Computed values

According to DFT-r2SCAN, Cu self-diffusion along the Σ5 (001) twist grain boundary in fcc Cu (remark: this method missed its lab check) has a copper vacancy migration barrier in the [310] direction of 0.20 eV, a copper vacancy migration barrier in the [-130] direction of 0.22 eV, an E_m(Cu_i) along [310], self-interstitial of 0.19 eV and an E_m(Cu_i) along [-130], self-interstitial of 0.19 eV.